Computed values

SCAN run on rhombohedral InYN2 [#166] finished: hole effective mass (harmonic mean over directions) = 0.633 m0
DFT-PBEsol run on Pb3Zr2SnO9 [P4mm] finished: hole effective mass (harmonic mean over directions) = 0.778 m0
DFT-PBE run on Ga2ScN3 [P63mc] finished: hole effective mass (harmonic mean over directions) = 0.627 m0, shear modulus (VRH average) = 68.58 GPa, VRH-averaged elastic modulus E = 179.2 GPa, c11 = 267.3 GPa, c12 = 103.4 GPa
mBJ run on monoclinic AlBP2 [#6] finished: hole effective mass (harmonic mean over directions) = 0.423 m0
PW91 run on orthorhombic FeNa2O3 [#36], ε_biax = +0.5% in the (001) plane (remark: doubtful: the gap is so narrow that the bands may be inverted) finished: hole effective mass (harmonic mean over directions) = 1.805 m0
DFT-PBEsol run on orthorhombic SnSi2O6 [#21] (remark: doubtful) finished: hole effective mass (harmonic mean over directions) = 1.918 m0
DFT-PBE run on GaAlN2 [Pmn21], -0.8% biaxial strain in the (001) plane finished: hole effective mass (harmonic mean over directions) = 0.605 m0, strain energy = 1.990 meV atom⁻¹, average of the two in-plane principal stresses (tension taken as positive) = -3.510 GPa
DFT (r2SCAN) run on BaCaF4 [P4/mmm], +2% biaxial strain in the (001) plane (remark: doubtful) finished: hole effective mass (harmonic mean over directions) = 2.587 m0
DFT-PBEsol run on monoclinic GeSn2N4 [#6] (remark: doubtful) finished: hole effective mass (harmonic mean over directions) = 1.626 m0
DFT-PBEsol run on monoclinic Hg2Zn2Se3Te [#6], pressurized to 8 GPa finished: hole effective mass (harmonic mean over directions) = 0.173 m0
DFT-PBEsol run on monoclinic HfGe2Si3N8 [#8], under uniaxial strain of +1.6% in the [001] direction (remark: doubtful) finished: hole effective mass (harmonic mean over directions) = 0.647 m0
PBE+rVV10L run on orthorhombic SnPbO2 [#36], pressurized to 3 GPa (remark: doubtful) finished: hole effective mass (harmonic mean over directions) = 1.918 m0
DFT-PBEsol run on trigonal InCu2ScO4 [#164] (remark: doubtful) finished: hole effective mass (harmonic mean over directions) = 2.681 m0
PBE+D3(BJ) run on rhombohedral GaInS2 [#160] finished: hole effective mass (harmonic mean over directions) = 0.300 m0, shear modulus (VRH average) = 18.80 GPa, VRH-averaged elastic modulus E = 47.18 GPa, c11 = 89.88 GPa, c12 = 25.70 GPa
DFT-PBE run on cubic NaBr [#221], at the lattice parameters of NaCl finished: hole effective mass (harmonic mean over directions) = 0.819 m0
GFN1-xTB (tight binding) run on monoclinic GeSi11 [#8], ε_biax = +1.2% in the (001) plane finished: hole effective mass (harmonic mean over directions) = 0.288 m0, strain energy = 2.856 meV atom⁻¹, average of the two in-plane principal stresses (tension taken as positive) = 1.707 GPa
DFT-PBE run on rhombohedral Al2BiLaO6 [#155], ε_biax = +1.5% in the (0001) plane (remark: doubtful) finished: hole effective mass (harmonic mean over directions) = 1.749 m0
DFT-PBE run on orthorhombic ZrHfY4O10 [#38], ε_biax = +2.25% in the (100) plane finished: hole effective mass (harmonic mean over directions) = 1.753 m0, strain energy = 13.19 meV atom⁻¹, average of the two in-plane principal stresses (tension taken as positive) = 5.967 GPa
PBE+D3(BJ) run on trigonal GaIn3Se2S2 [#156] finished: hole effective mass (harmonic mean over directions) = 0.178 m0, shear modulus (VRH average) = 15.78 GPa, VRH-averaged elastic modulus E = 39.99 GPa, c11 = 71.80 GPa, c12 = 23.50 GPa
DFT-PBE run on orthorhombic Au2Cs2I3Cl3 [#42], under uniaxial strain of -3.6% in the [001] direction finished: hole effective mass (harmonic mean over directions) = 0.163 m0, σ (uniaxial, tension positive) = -0.571 GPa
DFT-PBEsol run on W2Mo2S5Se3, sheet, +3.6% uniaxial strain in its plane, at right angles to a shortest lattice vector, other dimensions held finished: hole effective mass (harmonic mean over directions) = 2.692 m0, strain energy = 14.71 meV atom⁻¹, σ_2D (uniaxial, tensile positive) = 4.393 N/m
DFT-PBEsol run on rhombohedral Zn2HgCdTe4 [#160], ε_biax = +0.75% in the (0001) plane (remark: doubtful: the gap is so narrow that the bands may be inverted) finished: hole effective mass (harmonic mean over directions) = 0.066 m0
DFT-PBE run on trigonal MgCd2Se3 [#156], uniaxial [1-100] strain of +4.5%, laterally clamped finished: hole effective mass (harmonic mean over directions) = 0.247 m0, σ (uniaxial, tension positive) = 3.202 GPa
GFN1-xTB (tight binding) run on Mo3WSSe7, freestanding sheet (remark: doubtful) finished: hole effective mass (harmonic mean over directions) = 1.061 m0
DFT-PBE run on monoclinic SrBa3O2Br4 [#8] (remark: doubtful) finished: hole effective mass (harmonic mean over directions) = 2.622 m0
DFT-PBEsol run on monoclinic Zn2CdMgTe4 [#8] finished: hole effective mass (harmonic mean over directions) = 0.282 m0
DFT-PBE run on trigonal Au3CsO2 [#164] finished: hole effective mass (harmonic mean over directions) = 0.646 m0
r2SCAN+D3(BJ) run on wurtzite AlN, under uniaxial strain of -1.6% in the [11-20] direction finished: hole effective mass (harmonic mean over directions) = 0.689 m0
DFT (LDA) run on tetragonal CuNa3O3 [#136] (remark: doubtful) finished: hole effective mass (harmonic mean over directions) = 7.598 m0
DFT (LDA) run on trigonal In4Te2SeS [#156], ε_biax = -4.5% in the (0001) plane (remark: doubtful: the gap is so narrow that the bands may be inverted) finished: hole effective mass (harmonic mean over directions) = 0.238 m0
rev-vdW-DF2 run on Pb2ZrTiO6 [Pmm2], -2.25% biaxial strain in the (001) plane (remark: doubtful) finished: hole effective mass (harmonic mean over directions) = 0.510 m0
DFT (r2SCAN) run on orthorhombic Cu2CsCl3 [#63], ε_biax = +3% in the (001) plane (remark: doubtful) finished: hole effective mass (harmonic mean over directions) = 4.487 m0